Computed values

When ZrO$_{2}$ in Pca2$_{1}$ (under biaxial strain of -1% in the (100) plane) is calculated with rigid-ion Morse (force field), the energy relative to the unstrained cell is 3.788 meV/atom and the mean in-plane stress, positive in tension is -5.361 GPa.

We ran CHGNet 0.3.0 (machine-learned potential) on ordered Zr$_{0.5}$Ti$_{0.5}$O$_{2}$ in I$\bar{4}$m2 (uniaxial strain ε = +1.5% along [001]) and found that its energy relative to the unstrained cell is 0.641 meV/atom and its uniaxial stress, positive in tension is 1.049 GPa.